Cu diffusion along the Σ5 (001) twist grain boundary in fcc Rh by PBEsol (remark: the same calculation in r2SCAN missed its lab check; may depend on the cell's width) -> relative energy of the Cu interstitial or interstitialcy, referenced to the most stable Cu state there 1.29 eV